{"formula": "a-In–Ga–Zn–O with cation ratio In:Ga:Zn = 3:1:2", "case": "In atom (bonded to 5 O; 3.03 Å from the defect) at an O vacancy (charge +2; the missing O was bonded to 3 In; nearest metals In at 2.5 Å, In at 2.6 Å, In at 3.0 Å, Zn at 3.2 Å and Zn at 3.4 Å)", "xc": "LAK on r2SCAN geometries", "remark": "such values missed their lab check, which had only other elements; a learned potential made the glass", "¹¹⁵In nuclear quadrupole coupling constant (C_Q) [MHz]": 436}
{"formula": "a-In–Ga–Zn–O with cation ratio In:Ga:Zn = 1:3:6", "case": "In atom (neighbours O at 2.03, 2.06, 2.10 and 2.13 Å; nearest metal Zn at 2.96 Å; 4.64 Å from the defect) at an O vacancy holding one H (charge 0; as H on metal; the missing O was bonded to 1 Ga and 3 Zn; nearest metals Zn at 1.6 Å, Ga at 1.8 Å, Zn at 2.2 Å, Zn at 2.7 Å and Zn at 3.5 Å)", "xc": "LAK on r2SCAN geometries", "remark": "not checked against measurements; a learned potential made the glass; the isotropic part lacks core polarization; this form is never the stable one in HSE06", "isotropic hyperfine constant A_iso of ¹¹⁵In [MHz]": 178, "¹¹⁵In HFCC (smallest-magnitude principal component) [MHz]": 174, "A_mid(¹¹⁵In) (hyperfine principal value of intermediate magnitude) [MHz]": 175, "principal ¹¹⁵In hyperfine coupling constant of greatest magnitude [MHz]": 185}
{"formula": "a-InGaZnO₄ (low density, 5.24 g/cc)", "case": "In atom (neighbours O at 1.98, 2.06 and 2.09 Å; H at 1.90 Å; nearest metal Zn at 3.31 Å; 1.9 Å from the defect) at an O vacancy holding one H (charge 0; as H on metal; the missing O was bonded to 2 In, 1 Ga and 1 Zn; nearest metals Zn at 1.7 Å, Ga at 1.9 Å, In at 2.3 Å, In at 2.6 Å and In at 3.9 Å)", "xc": "LAK on r2SCAN geometries", "remark": "not checked against measurements; a learned potential made the glass; the isotropic part lacks core polarization; this form is never the stable one in HSE06", "isotropic hyperfine constant A_iso of ¹¹⁵In [MHz]": 440, "¹¹⁵In HFCC (smallest-magnitude principal component) [MHz]": 406, "A_mid(¹¹⁵In) (hyperfine principal value of intermediate magnitude) [MHz]": 408, "principal ¹¹⁵In hyperfine coupling constant of greatest magnitude [MHz]": 506}
{"formula": "non-crystalline Y₂Si₂O₇", "case": "reaction Y-O + NH3 → Y-NH2 + H-O of one molecule with one Y-O bond, lowest located in a site search for this bond type", "xc": "r2SCAN on r2SCAN+rVV10 geometries", "remark": "barely checked against measurements; a learned potential made the glass; probably about 0.2 eV too low, to judge by coupled cluster on molecules; the search is unsure in glasses with a metal; the attacked bond doesn't fully break", "transition state energy ETS (referenced to the free gas and pristine glass) [eV]": 0.21}
{"formula": "otherwise H-covered AlN(0001)", "case": "reaction H2(g) + C2H5* → H* + C2H6(g) (exchange with a surface group; the molecule's H atom bonds to the surface group's C atom, and the rest of the molecule stays on the surface) at a surface Al atom, H on three top atoms in four, a neighbouring Al bears H, 1.00 nm² cell", "xc": "RPBE//r2SCAN+rVV10", "remark": "not checked against measurements", "reaction energy from separated reactants to separated products [eV]": -0.37, "reaction energy ΔE, separated reactants → separated products, at the most favorable site found [eV]": -0.53}
{"formula": "Co atom inserted into amorphous ZrSiO₄", "case": "electron chemical potential at midgap", "xc": "PBEsol on r2SCAN geometries", "remark": "not checked against measurements; a learned potential made the glass", "minimum-energy charge state q [e]": 2}
{"formula": "Al(CH₃)₂Cl* → Al(CH₃)₂* + Cl* on Al/Rh-terminated RhAl(110) with 7.9 preadsorbed CH₃ per nm²", "case": "simulation cell of 1.01 nm² in the surface plane", "xc": "r2SCAN+rVV10//rev-vdW-DF2", "remark": "the same calculation in rev-vdW-DF2 missed its lab check on clean surfaces' barriers; the saddle has no imaginary mode on a rigid slab; the layer rearranges into a higher form than its reference, and a lower one may exist; it binds differently on the clean surface", "transition-state destabilisation relative to the clean surface, both energies referenced to the gas (positive = less stable) [eV]": 3.33}
{"formula": "unsupported 8-cation-layer HfO₂ (110) slab cleaved from the tetragonal P42/nmc phase", "case": "Miller indices based on a 3.6 × 3.6 × 5.2 Å unit cell, relaxed in-plane lattice constants, areas taken before relaxation, unpassivated", "xc": "r2SCAN+rVV10", "remark": "this method missed its lab check", "expansion (+) or contraction (−) of the 1–2 cation layer spacing relative to bulk (numbering starts at the face with the higher vacuum level) [%]": 3.5, "expansion (+) or contraction (−) of the 2–3 cation layer spacing relative to bulk (numbering starts at the face with the higher vacuum level) [%]": 2.2, "expansion (+) or contraction (−) of the 3–4 cation layer spacing relative to bulk (numbering starts at the face with the higher vacuum level) [%]": 1.0, "expansion (+) or contraction (−) of the 4–5 cation layer spacing relative to bulk (numbering starts at the face with the higher vacuum level) [%]": 0.8, "expansion (+) or contraction (−) of the 5–6 cation layer spacing relative to bulk (numbering starts at the face with the higher vacuum level) [%]": 1.3, "expansion (+) or contraction (−) of the 6–7 cation layer spacing relative to bulk (numbering starts at the face with the higher vacuum level) [%]": 1.7}
{"formula": "reaction cyclo[CH2CH2CH2CHCH2CH2CHCH]* → cod* + H* on Al/Cu-terminated η2-CuAl(001) (axes b < c < a)", "case": "cod: 1,5-cyclooctadiene", "xc": "optB88-vdW//rev-vdW-DF2", "remark": "not checked against measurements", "reaction energy relative to isolated adsorbed species, without coadsorbate interactions [eV]": 0.41}
{"formula": "bare Ta(110) slab", "case": "surface Ta atom (bonded to H and 10 Ta, and to C of the adsorbate; 0.1 Å above the adsorbate-free surface's top heavy atom; one of 3 alike) beside reacted InMe3 (split into CH3In (on Ta) and 2 × CH3 (on Ta)), surface concentration Γ = 0.81 nm⁻²", "xc": "r2SCAN+rVV10", "remark": "other products may be lower", "d_Ta-H [angstrom]": 2.27, "shortest Ta–Ta bond length [angstrom]": 2.81, "largest bond length d(Ta–Ta) [angstrom]": 3.30, "r(Ta_surf–C_ads) [angstrom]": 2.45}
{"formula": "amorphous GaZnO_x (Ga/Zn = 1/5)", "case": "O atom (neighbours Ga at 1.87 Å (which has 4 O), Zn at 1.96 Å (4 O), Zn at 2.02 Å (3 O), Zn at 2.26 Å (4 O); 2.62 Å from the defect) at an O vacancy (charge 0; the missing O was bonded to 1 Ga and 2 Zn; nearest metals Ga at 1.5 Å, Zn at 1.5 Å, Zn at 1.8 Å, Ga at 3.1 Å and Zn at 3.2 Å)", "xc": "HSE06 ΔSCF on r2SCAN geometries", "remark": "not checked against measurements; a learned potential made the glass", "O 1s core-level binding energy shift relative to the O average in the defect-free film [eV]": 0.12}
{"formula": "non-crystalline ZrF₄", "case": "reaction Zr* + 4 F* + SiH4(g) → Zr vacancy + ZrHF3(g) + SiH3F(g) at a top Zr atom (originally bonded to 6 F), lateral cell area of 1.39 nm²", "xc": "r2SCAN+rVV10", "remark": "this method missed its lab check on which materials etch; one site of one small amorphous model", "overall ΔE per removed atom [eV]": 4.07}
{"formula": "the aqueous cleavage of the B-O bond of BF2-OSi(OH)3 (a cluster model of borosilicate glass) by F⁻", "case": "3 further explicit waters, etchant at 1 mol/L, associative path", "xc": "ωB97M-V/SMD//B3LYP-D4", "remark": "this method missed its lab check; no saddle was found, so a constrained structure stands in for it", "E_elec rel. to isolated reactants (TS1, B-O formation/H transfer) [kJ/mol]": -67.1}
{"formula": "fluorinated wurtzite ZnO(101̄0) slab, 11.9 F per nm²", "case": "W atom (in F6W; bonded to 6 F, and to O of the surface) of reacted WF6 (split into F5W (on O and Zn) and F (on Zn)), surface concentration Γ = 0.75 nm⁻²", "xc": "r2SCAN+rVV10", "remark": "the surface is metastable, as it has a lower form; other products may be lower", "d_min(W–F) [angstrom]": 1.84, "maximum bond distance r_max(W–F) [angstrom]": 2.45, "W–O bond length to the surface [angstrom]": 1.73, "height above the topmost non-hydrogen atom of the adsorbate-free surface [angstrom]": 0.5}
{"formula": "MgZnO₂ (Pmc2₁) with 6.25% Si substitution for Zn (1.3×10²¹ cm⁻³)", "case": "ordered alloy, periodic dopants in charge state q = 0, undoped lattice parameters from r2SCAN", "xc": "r2SCAN", "remark": "the same calculation in HSE06 missed its lab check", "relative change in optical effective mass due to spin-orbit coupling for the undoped host with rigid bands at the same electron density [%]": 0.0}
{"formula": "rock-salt lead selenide", "case": "W-for-Pb substitution", "xc": "r2SCAN+rVV10", "remark": "the spin is unsure", "unpaired-spin count for q = +4": 0.0, "unpaired-spin count for q = +3": 1, "unpaired-spin count for q = +2": 2, "unpaired-spin count for q = +1": 3, "W site-projected magnetic moment inside the PAW augmentation sphere, defect charge +3 [μ_B]": 1.03, "W site-projected magnetic moment inside the PAW augmentation sphere, defect charge +2 [μ_B]": 1.77}